## NbWMo2 [Cmmm]
PBEsol results
Poisson's ratio (Voigt–Reuss–Hill average): 0.307
longitudinal sound speed in the polycrystalline material: 5.862 km/s
transverse elastic wave velocity in the polycrystal: 3.096 km/s
Debye temperature from elastic wave velocities: 409.8 K

## Ca3Sb2 [P-3m1]
HSE06@PBE results
calculated lowest direct bandgap: 1.610 eV

## AlCu [P3m1]
PBEsol results
remark: doubtful
average Fermi velocity: 7.262 10⁵ m/s

## zinc-blende BeSe [F-43m], -1.5% uniaxial strain along [111]
PET-OMAD-S+D3(BJ) (machine-learned potential) results
direction-averaged lattice contribution to the thermal conductivity at 300 K: 122.5 W m-1 K-1
κ_lat ⊥ c at 300 K: 122.0 W m-1 K-1
lattice contribution to the c-axis thermal conductivity at 300 K: 123.7 W m-1 K-1
average lattice thermal conductivity of the isotopically pure crystal at 300 K: 260.4 W m-1 K-1

## BeZnS2 [P-4m2]
HSE06 results
calculated lowest direct bandgap: 4.173 eV

## MgZnSe2 [P3m1]
revPBE results
bulk modulus: 45 GPa

## hexagonal close-packed La
WC results
D(E) averaged from about 0.2 eV below to about 0.2 eV above E_F: 1.744 states/eV per atom

## Au2Bi [Fd-3m], at 6 GPa
PET-OMAD-S (machine-learned potential) results
bulk modulus: 154 GPa

## zinc-blende ZnS [F-43m], at 4.5 GPa
HSE06@PBE results
calculated E_gap: 3.67 eV
measured: ZnS (zincblende, F-43m) at ambient pressure: band gap 3.7 eV (300 K)

## ScNi [Pm-3m], at 12 GPa
LDA results
calculated E_gap: 0.00 eV

## zinc-blende CdS [F-43m]
HSE06@PBE results
calculated E_gap: 2.02 eV
measured: band gap 2.42 eV (sphalerite, 298 K)

## L10 NiCu
r2SCAN results
resistivity ρ at 300 K: 3.9 μΩ cm

## rock-salt ScN [Fm-3m], -1% uniaxial strain along [001]
PET-OMAD-S (machine-learned potential) results
energy difference ΔE with respect to the unstrained lattice: 1.350 meV atom⁻¹
uniaxial stress (tension positive): -3.965 GPa

## Be2C [Fm-3m], at a pressure of 15 GPa
HSE06 results
calculated lowest direct bandgap: 5.303 eV

## CaCu2 [I4/mmm]
r2SCAN results
calculated E_gap: 0.00 eV

## MgGeN2 [R-3m]
PBEsol results
lattice parameter a: 2.964 Å
lattice parameter c: 14.91 Å
density ρ: 5.487 g cm⁻³
average nearest-neighbor distance: 2.079 Å
measured: MgGeN2 (Pna21): density 4.41 g/cm³ (X-ray density, X-ray powder diffraction)

## ScIrSi3 [I4mm]
r2SCAN results
heat of formation: -0.66 eV/atom

## CaGaSnH [P3m1], keeping the CaGaGeH lattice
PBE results
D(E) averaged from about 0.2 eV below to about 0.2 eV above E_F: 0.028 states/eV per atom

## CaMg2Sb2 [P-3m1], at a pressure of 1 GPa
GLLB-SC results
harmonic average of the effective mass of holes over crystal directions: 0.264 m₀

## zinc-blende AlAs [F-43m], at a pressure of 1.5 GPa
r2SCAN results
harmonic average of the effective mass of holes over crystal directions: 0.272 m₀

## AlBNP [P3m1], ε_biax = +2.4% in the (0001) plane
PET-MAD-S 1.6 (machine-learned potential) results
V/N: 12.0 Å3/atom

## face-centered cubic Li
PBEsol results
density ρ: 0.569 g cm⁻³
average nearest-neighbor distance: 3.059 Å
lattice parameter a: 4.327 Å
mean distance d_avg of the 12 nearest atoms from the Li site: 3.059 Å
measured: density 0.5445 g/cm³ (ccp, 78 K), a = 4.379 Å (β, fcc, low-temperature form)

## MoP2 [P6/mmm]
rSCAN results
D(E) averaged from about 0.2 eV below to about 0.2 eV above E_F: 0.565 states/eV per atom
average Fermi velocity: 5.832 10⁵ m/s

## AlBP2 [P-4m2], -1.5% biaxial strain in the (110) plane
PBEsol results
longitudinal sound speed in the polycrystalline material: 9.130 km/s
transverse elastic wave velocity in the polycrystal: 5.292 km/s
Debye temperature from elastic wave velocities: 702.5 K

## InGaAlP3 [P3m1], uniaxially strained by +0.8% along [0001]
PBEsol results
effective mass of electrons: 0.12 m₀

## B2NAs [P-4m2], ε_biax = +1% in the (100) plane
PBEsol results
Hill-averaged shear modulus G_H: 167.7 GPa
polycrystalline Young's modulus (Hill): 390.0 GPa
energy difference ΔE with respect to the unstrained lattice: 2.922 meV atom⁻¹
average in-plane stress (σ_xx + σ_yy)/2 (tensile > 0): 5.035 GPa
Poisson's ratio (Voigt–Reuss–Hill average): 0.163
longitudinal sound speed in the polycrystalline material: 9.344 km/s

## Ga2AlN3 [I-4m2]
optB88-vdW results
V/N: 11.5 Å3/atom

## Li2AlGaTe4 [I-4]
r2SCAN results
remark: doubtful: it includes the strain energy of another functional's geometry
heat of formation: -0.80 eV/atom

## CsCl-type TaMo
PET-OMAD-S (machine-learned potential) results
bulk modulus: 215 GPa

## B2PSb [R3m], +3% uniaxial strain along [0001]
MACE-MPA-0 (machine-learned potential) results
V/N: 15.3 Å3/atom

## ZnSiN2 [R3m], ε_biax = -4.5% in the (0001) plane
GW (G₀W₀@PBE) results
calculated lowest direct bandgap: 2.177 eV

## zinc-blende CdSe, at a pressure of 1 GPa
PBEsol results
bulk modulus: 57 GPa
measured: CdSe (P63mc) at ambient pressure: bulk modulus 55 GPa